First-principles data

Compound  System  Functional  Remark  Reactive adsorption energy from the gas (negative if exothermic) [eV]
Al(NMe2)3 adsorbed on amorphous HfO2 with 6.7 OH per nm²  coverage 0.84 per nm², reacted: AlC6H19N3 (with H from the surface, on Hf and O)  RPBE-D3//r²SCAN+rVV10  not checked against measurements; one small patch, and a learned potential made the glass; counts from the monomer, though the vapour can be largely dimers; other products may be lower  -2.63
F<sub>2</sub> adsorbed at the hydroxylated (001) surface of anatase TiO<sub>2</sub>, with a terminal OH density of 4.7 nm⁻²  coverage 0.78 per nm², reacted: split into 2 × F (on Ti), 1 F-F bond opened  ωB97M-V//r²SCAN+rVV10  not checked against measurements; the real surface's reconstruction is left out; other products may be lower  -2.15
COS adsorption on OH- and H-covered Si(100)-2×1, one OH and one H per dimer, all OH on the same side of the row  coverage 0.85 per nm², reacted: its O on 1 Si, its C on 1 Si, inserted into a surface bond, and in the surface 1 Si-Si bond opened  RPBE-D3//r²SCAN+rVV10  not checked against measurements; other products may be lower  -0.21
CF<sub>3</sub> on clean NiAl(110)  coverage 1.08 per nm², reacted: split into CF2 (on Ni) and F (on Al), 1 C-F bond opened  rev-vdW-DF2  the same calculation in r2SCAN+rVV10 missed its lab check; other products may be lower  -2.55
AlMe3 adsorbed on fluorinated α-Al2O3(0001), with 5.1 terminal F and 5.1 bridging F per nm²  coverage 0.73 per nm², reacted: split into AlC2H6 (on F) and CH3 (on Al), 1 Al-C bond opened  RPBE-D3//r²SCAN+rVV10  not checked against measurements; counts from the monomer, though the vapour can be largely dimers; other products may be lower  -1.99
atomic H adsorbed on amorphous SiO2 with 4.1 Si-CH3 per nm²  coverage 0.69 per nm², reacted: CH4 (with CH3 from the surface, unbound)  r²SCAN+rVV10  not checked against measurements; one small patch, and a learned potential made the glass; other products may be lower  -0.82
Hacac (enol) on bare GaN(10-10)  coverage 1.01 per nm², reacted: split into C5H7O2 (on Ga) and H (on N), 1 O-H bond opened  HSE06-D3//r²SCAN+rVV10  not checked against measurements; other products may be lower  -3.67
GeH<sub>4</sub> adsorbed on the clean Ta(110) surface  coverage 0.81 per nm², reacted: split into GeH (on Ta) and 3 × H (on Ta), 3 Ge-H bonds opened  vdW-DF2  the same calculation in r2SCAN+rVV10 missed its lab check  -3.89
GeH<sub>4</sub> adsorbed on the clean W(110) surface  coverage 0.88 per nm², reacted: split into GeH (on W) and 3 × H (on W), 3 Ge-H bonds opened  vdW-DF2  the same calculation in r2SCAN+rVV10 missed its lab check  -3.14
CF<sub>3</sub> adsorbed on a bare NiSi(010) slab, Pnma convention with the shortest lattice constant along b  coverage 0.89 per nm², reacted: split into CF2 (on Si) and F (on Si), 1 C-F bond opened  rev-vdW-DF2  not checked against measurements; the thin slab distorts; the surface is metastable, as it has a lower form; other products may be lower  -3.96
BCl<sub>3</sub> adsorbed on bare bixbyite-structured In<sub>2</sub>O<sub>3</sub>(111)  coverage 0.56 per nm², reacted: split into BCl2 (on O) and Cl (on In), 1 B-Cl bond opened  ωB97M-V//r²SCAN+rVV10  not checked against measurements; other products may be lower  -3.54
B2H6 adsorbed on bare Ir(111)  coverage 0.98 per nm², reacted: split into B2H3 (on Ir) and 3 × H (on Ir), 4 B-H bonds opened  r²SCAN+rVV10  this method missed its lab check  -3.26
SiH2Cl2 adsorbed on bare Si0.5Ge0.5(100), with buckled dimers (p(2×2))  coverage 0.82 per nm², reacted: split into SiH2Cl (on Ge) and Cl (on Si), 1 Si-Cl bond opened  HSE06-D3//r²SCAN+rVV10  the same calculation in r2SCAN+rVV10 missed its lab check; one random arrangement of the alloy; other products may be lower  -2.20
AsH3 adsorbed on hydroxylated rutile SnO2(110), with 4.7 terminal OH and 4.7 bridging OH per nm²  coverage 0.78 per nm², reacted: split into AsH2 (on O) and H (on O), 1 As-H bond opened  rev-vdW-DF2//r²SCAN+rVV10  not checked against measurements; electrons probably enter the slab's conduction band, so it's sensitive to the cell and method; depends on the slab's thickness; other products may be lower  -0.17
SiH<sub>3</sub>Cl adsorbed on the clean Mo(110) surface  coverage 0.89 per nm², reacted: split into SiH2 (on Mo), H (on Mo) and Cl (on Mo), 1 Si-H and 1 Si-Cl bonds opened  RPBE  the same calculation in r2SCAN+rVV10 missed its lab check; other products may be lower  -3.03
HCl/hydroxylated wz-ZnO(0001) with a bridging OH coverage of 5.6 nm⁻²  coverage 0.92 per nm², reacted: split into Cl (on Zn) and H (on O), 1 Cl-H bond opened  HSE06-D3//r²SCAN+rVV10  not checked against measurements; the slab has an unscreened polarization field  -2.51
SiMe2(NMe2)2 adsorbed on bare β-Ga2O3(010)  coverage 0.73 per nm², reacted: split into SiC4H12N (on Ga and O) and C2H6N (on Ga), 1 Si-N bond opened  ωB97M-V//r²SCAN+rVV10  not checked against measurements; the surface is metastable, as it has a lower form; other products may be lower  -4.28
Mo(C<sub>6</sub>H<sub>6</sub>)<sub>2</sub> on clean RuO<sub>2</sub>(110)  coverage 0.85 per nm², reacted: split into MoC6H6 (on O and Ru) and C6H6 (unbound), 6 Mo-C bonds opened  r²SCAN+rVV10  this method missed its lab check; the slab's magnetism is unchecked; the slab's magnetism is probably much exaggerated; other products may be lower  -3.94
ZnEt2/Co(0001) adsorption system with no coadsorbates  coverage 0.68 per nm², reacted: split into ZnC2H5 (on Co) and C2H5 (on Co), 1 Zn-C bond opened  rev-vdW-DF2  the same calculation in r2SCAN+rVV10 missed its lab check; other products may be lower  -1.95
HfCp2Cl2 adsorbed on bare θ-TaN(0001), ending in Ta  coverage 1.12 per nm², reacted: split into HfC10H10Cl (on Ta) and Cl (on Ta), 1 Hf-Cl bond opened  vdW-DF2  the same calculation in r2SCAN+rVV10 missed its lab check; the surface is metastable, as it has a lower form; other products may be lower  -1.97
trisilylamine adsorbed on amorphous InGaZnO4 with 6.9 OH per nm²  coverage 0.86 per nm², reacted: split into Si3NH8 (on O) and H (on Ga), 1 Si-H bond opened  r²SCAN+rVV10  not checked against measurements; one small patch, and a learned potential made the glass; the surface is metastable, as it has a lower form; other products may be lower  -1.92
BuPO3H2 adsorbed on bare β-Mo2N(001)  coverage 0.69 per nm², reacted: split into C4H10PO2 (on Mo) and OH (on Mo), 1 P-O bond opened  vdW-DF2  the same calculation in r2SCAN+rVV10 missed its lab check; the surface is metastable, as it has a lower form; other products may be lower  -2.59
Sn(NMe2)4 adsorbed on bare TiN(100)  coverage 0.86 per nm², reacted: split into SnC6H18N3 (on Ti) and C2H6N (on Ti), 1 Sn-N bond opened  rev-vdW-DF2  the same calculation in r2SCAN+rVV10 missed its lab check; other products may be lower  -4.19
XeF<sub>2</sub> adsorbate on a clean TiSi<sub>2</sub>(001) substrate (C54 phase)  coverage 0.64 per nm², reacted: split into Xe (on Ti) and 2 × F (on Ti), 2 Xe-F bonds opened  r²SCAN+rVV10  not checked against measurements; the thin slab distorts; the surface is metastable, as it has a lower form  -8.79